Task: estimate the r2SCAN result for Cu2CdSiS4 (space group Aem2).
Answer: density of states within about 0.4 eV of the Fermi level 0.204 states/eV per atom and energy relative to the I-42m order 136.8 meV/atom

Q: What does HSEsol give for tetragonal MgHgPb₂P₄ (space group I4̄, #82) (using the MgHgSn₂P₄ cell parameters)?
A: The calculated band gap is 0.5 eV.

Q: What does r2SCAN-L give for cubic LuCu₆Se₈ (space group Fm3̄m, #225) (remark: doubtful: it includes the strain energy of another functional's geometry)?
A: The formation energy is -0.3 eV per atom.

Q: What does HSE06 give for trigonal TiPt₂SSe₅ (space group P3m1, #156) (remark: doubtful: it includes the strain energy of another functional's geometry)?
A: The formation energy is -0.7 eV per atom.

Task: estimate the SevenNet-l3i5 (machine-learned potential) result for orthorhombic Pt₅Cu (space group Amm2, #38).
Answer: formation energy 0.0 eV per atom

Task: estimate the PBEsol+DMFT result for hcp Ru (space group P63/mmc) (+2.25% shear strain between [1-100] and [0001]).
Answer: largest lasting moment of a d shell in the paramagnet 0.085 μB, largest instantaneous moment of a d shell 1.585 μB and mass enhancement of the quasiparticles 1.182

Q: What does r2SCAN give for Ni2SiO4 (space group Fd-3m) (-1% uniaxial strain along [111]) (remark: doubtful: two programs disagree under PBEsol)?
A: The calculated band gap is 2.3 eV.

Task: estimate the EAM (force field) result for tetragonal Cu₅AgNi₂ (space group I4/mmm, #139).
Answer: bulk modulus 116 GPa